Calculated properties

Formula & Case & Functional & Remark & Free-surface segregation energy from a substitutional site in bulk Mo (negative if bound) (solute at its most stable site on either fracture surface) [eV] \\
\hline
S solute at the Σ19 (116)/[1-10] symmetrical tilt grain boundary of bcc Mo & areal solute density 1/0.61 nm⁻² & DFT (r2SCAN) & not checked against measurements & -5.07 \\